trigonal ordered MoS₁.₅Se₀.₅ [P3m1, trigonal], uniaxial strain ε = +2.4% along [11̄00] by GFN1-xTB (tight binding) (remark: doubtful: it relaxed to a cell whose proportions differ from the given one's by over 8%) -> hole mass (harmonic mean over directions) 1.212 m_e, energy relative to the unstrained cell 4.149 meV/atom, uniaxial stress, positive in tension 2.923 GPa
HfZrN2 [P4/mmm], -3% biaxial strain in the (001) plane, other dimensions held by PET-MAD-S 1.6 (machine-learned potential) (remark: without LO-TO splitting) -> top optical phonon 573 cm⁻¹
AgCu5Sn2 [Pmm2], -1.6% biaxial strain in the (001) plane by r2SCAN meta-GGA -> lattice constant a 4.260 Å, density 9.312 g/cm³, mean distance to the nearest neighbour 2.637 Å, strain normal to the (001) plane 2.342 %
monoclinic Al1 Cs2 Ga1 S4 [C2, monoclinic], +1.2% biaxial strain parallel to (001) by DFT (PBEsol) -> theoretical smallest direct gap 3.119 eV
Mg2SnSiN4 [I-4] by DFT (PBE) -> hole mass (harmonic mean over directions) 1.105 m_e, shear modulus (Hill average) 77.12 GPa, Young's modulus (Hill average) 196.2 GPa, elastic constant C11 217.6 GPa, elastic constant C12 94.80 GPa
tetragonal Li1 P1 S4 Zn1 [I4̄, tetragonal] by DFT (PBEsol) -> lowest optical phonon at the zone centre (negative if imaginary) 78.04 cm⁻¹
tetragonal Li3 Sb1 Te4 [I4̄2m, tetragonal] by DFT (PBE) -> density 4.135 g/cm³, mean distance to the nearest neighbour 2.751 Å, lattice constant a 6.547 Å, lattice constant c 12.23 Å, mean distance from the Sb site to its 4 nearest neighbours 2.774 Å
hexagonal Co1 Si1 Ti1 [P6̄2m, hexagonal], +1% biaxial strain parallel to (0001) by revPBE -> density of states within about 0.2 eV of the Fermi level 0.883 states/eV per atom, energy relative to the unstrained cell 2.840 meV/atom, mean in-plane stress, positive in tension 2.374 GPa
trigonal Cd1 Mg3 O6 Zn2 [P3m1, trigonal], ε_biax = +2% in the (0001) plane, all other strains zero by DFT-LDA -> theoretical smallest direct gap 0.713 eV
cubic Al7 Ni3 [Im3̄m, cubic] by EAM (force field) -> lowest optical phonon at the zone centre (negative if imaginary) -64.73 cm⁻¹
tetragonal Ga1 In5 N6 [P4̄m2, tetragonal] by r2SCAN meta-GGA -> density 6.767 g/cm³, mean distance to the nearest neighbour 2.119 Å, lattice constant a 3.472 Å, lattice constant c 14.82 Å, mean distance from the N site to its 4 nearest neighbours 2.132 Å
tetragonal ordered Ba₀.₅Sr₀.₅Cl₂ [P4/mmm, tetragonal] by PET-MAD-S 1.6 (machine-learned potential) -> energy of formation -2.9 eV per atom